Crystal  System  Method  Remark  ΔE_elec(singlet − triplet) [eV]
gaseous V(vinyl)4⁻  triplet, anion of: tetravinylvanadium  r2SCAN-D4//ωB97X-D3(BJ)  the singlet is spin-contaminated, so the true gap is probably about twice this  0.55